Calculated properties

- TiSiC2 in R3m: PET-OMat-S (machine-learned potential) (remark: without LO-TO splitting) top zone-centre optical mode 733 cm⁻¹
- ordered SnS1.25Te0.75 in Cm: DFT (PBEsol) ΔH_f -0.27 eV per atom
- Ge4PbSi4Sn3 in Cm, -0.5% uniaxial strain along [010]: PET-OMat-S (machine-learned potential) volume 26.7 Å^3/atom
- BaCO3 in Pnma: DFT-LDA calculated smallest valence-to-conduction band gap at the same k-point 4.242 eV
- hexagonal diamond (C), at 2 GPa: PBE0@PBE calculated band gap 4.97 eV; vs observed: C (phase not stated) at ambient pressure: band gap 5.5 eV (293 K, insulating carbon)
- MgS in R3m: HSE06 hybrid DFT calculated band gap 4.56 eV
- AlLa2O6Ru in P4/mmm: DFT (PBEsol) volume 11.4 Å^3/atom
- MoN4Nb2Zr in P-3m1, +1% biaxial strain in the (11-20) plane: DFT-LDA calculated band gap 0.00 eV
- AuLiS2 in C2/c: DFT (PBE) a 12.30 Å, length of lattice vector b 4.359 Å, unit-cell edge length c 6.318 Å, ρ_calc 5.472 g cm⁻³, ⟨d_NN⟩ 2.399 Å
- O6Sc2TiZn in R3: DFT (PBE) directionally averaged hole effective mass (harmonic mean) 1.629 m₀
- Al2PAs in P3m1, +1.5% biaxial strain in the (0001) plane, other dimensions held: DFT (PBEsol) (remark: without LO-TO splitting) top zone-centre optical mode 446 cm⁻¹
- pyrite-type GeO2, at 3 GPa: DFT (PBE) calculated band gap 1.31 eV; vs observed: GeO2 (rutile, P42/mnm) at ambient pressure: band gap 4.68 eV